Simulation summary

r2SCAN gives the (100) surface of CuIrO4 (space group Cmmm) (ending in O over CuIrO2) an E_vac − E_F of 6.80 eV.

r2SCAN+rVV10 with HSE06 band edges gives a Sn_In center in InCdPS (space group #160) a charge-state transition level (+/0) referenced to the VBM of 1.56 eV and a charge-state transition level (+/0) under the CBM of 0.01 eV.

HSE06 predicts that Sc on Hf's site in Ag3HfF7 (space group Cm) (remark: further charges may be stable) has a charge-state transition level (0/−) referenced to the VBM of 1.01 eV and a charge-state transition level (0/−) under the CBM of 2.48 eV.

r2SCAN+rVV10 with HSE06 band edges gives a Rb_i center in PtRb2Cl6 (space group #225) (remark: further charges may be stable) a charge-state transition level (+/0) referenced to the VBM of 2.33 eV and a charge-state transition level (+/0) under the CBM of 0.82 eV.